DFT results

[r2SCAN] CaCuAl3 in I4mm: L* value = 80, a* (CIELAB colour) = 1, CIELAB b* = 1, CIE 1976 a,b chroma = 1
[r2SCAN] Cu3AsSeS3 in Cm: Cu 3d projected DOS at the Fermi level (states/eV per Cu atom) = 0.082, As 4s projected DOS at the Fermi level (states/eV per As atom) = 0.036, As 4p projected DOS at the Fermi level (states/eV per As atom) = 0.006, Se 4p projected DOS at the Fermi level (states/eV per Se atom) = 0.10, S 3p projected DOS at the Fermi level (states/eV per S atom) = 0.089